With DFT-r2SCAN, we obtain for MgSnO$_2$ in Pmn2$_1$ (at the lattice parameters of CdSnO$_2$) a mean nearest-neighbor separation of 2.077 Å and a mean distance d$_{avg}$ of the 5 nearest atoms from the Mg site of 2.297 Å. Calculations on Be2CdSe3 in Cc (on the lattice of Be2ZnSe3) with DFT-HSE06 yield a mean nearest-neighbor separation of 2.238 Å and a mean distance d$_{avg}$ of the 4 nearest atoms from the Cd site of 2.566 Å. With DFT-PBEsol, we obtain for BaTeF$_6$ in C2 (remark: doubtful) a mean nearest-neighbor separation of 2.124 Å and a mean distance d$_{avg}$ of the 4 nearest atoms from the Te site of 1.975 Å. With DFT-PBEsol, we obtain for MnNi$_2$Al in Cmmm (at the lattice parameters of MnPt$_2$Al) a mean nearest-neighbor separation of 2.675 Å and a mean distance d$_{avg}$ of the 12 nearest atoms from the Ni site of 2.726 Å. Calculations on CrVO4-type GaPO$_4$ (at the lattice parameters of AlPO$_4$) with DFT-r2SCAN yield a mean nearest-neighbor separation of 1.582 Å and a mean distance d$_{avg}$ of the 6 nearest atoms from the Ga site of 1.955 Å. Calculations on BeMn$_3$Te$_4$ in P$\bar{4}$m2 (at the lattice parameters of BeZn$_3$Te$_4$) with DFT-r2SCAN yield a mean nearest-neighbor separation of 2.578 Å and a mean distance d$_{avg}$ of the 4 nearest atoms from the Mn site of 2.653 Å. With DFT-r2SCAN, we obtain for TiNbRh2Cu in Ama2 (on the lattice of TiNbCo2Cu) a mean nearest-neighbor separation of 2.417 Å and a d$_{avg}$ (Rh site to first-shell neighbours) of 2.582 Å. Calculations on TiNi$_2$Ga in P4/mmm (at the lattice parameters of TiNi$_2$Al) with DFT-r2SCAN yield a mean nearest-neighbor separation of 2.541 Å and a mean distance d$_{avg}$ of the 14 nearest atoms from the Ga site of 2.719 Å.